LAK on r²SCAN geometries gives a Zn atom (bonded to 4 O; 3.34 Å from the defect) at an O vacancy holding two H (charge 0; as two H on metals; the missing O was bonded to 2 In and 2 Zn; nearest metals Zn at 2.1 Å, Zn at 2.1 Å, In at 2.2 Å, In at 2.8 Å and Zn at 3.2 Å) in amorphous oxide of In and Zn in the atomic ratio 1:5 (remark: such values missed their lab check; a learned potential made the glass) a ⁶⁷Zn quadrupole coupling C_Q (eQV_zz/h) of 16.6 MHz. r²SCAN gives a Zn atom (bonded to 5 O; 3.72 Å from the defect) at an O vacancy (charge 0; the missing O was bonded to 1 Ga and 3 Zn; nearest metals Zn at 1.5 Å, Zn at 1.6 Å, Zn at 1.6 Å, Ga at 2.6 Å and Zn at 3.2 Å) in amorphous oxide of Ga and Zn in the atomic ratio 1:5 (remark: such values missed their lab check; a learned potential made the glass) a ⁶⁷Zn quadrupole coupling C_Q (eQV_zz/h) of -9.0 MHz and an asymmetry parameter η of the electric field gradient tensor of 0.83. r²SCAN predicts that a Zn atom (bonded to 4 O; 3.36 Å from the defect) at an O vacancy holding one H (charge +1; as H on metal; the missing O was bonded to 1 In and 3 Zn; nearest metals Zn at 1.9 Å, Zn at 1.9 Å, In at 2.4 Å, Zn at 2.8 Å and In at 3.0 Å) in amorphous In-Zn oxide (In:Zn = 1:2) (remark: such values missed their lab check; a learned potential made the glass; includes a lasting rearrangement of the glass) has a ⁶⁷Zn quadrupole coupling C_Q (eQV_zz/h) of 9.4 MHz and an asymmetry parameter η of the electric field gradient tensor of 0.20. r²SCAN with semicore states predicts that a Zn atom (bonded to 4 O at 1.93 to 2.14 Å) in amorphous oxide of Ga and Zn in the atomic ratio 1:2 (defect-free, quenched sample 3) (remark: such values missed their lab check; a learned potential made the glass) has a ⁶⁷Zn quadrupole coupling C_Q (eQV_zz/h) of 18.6 MHz.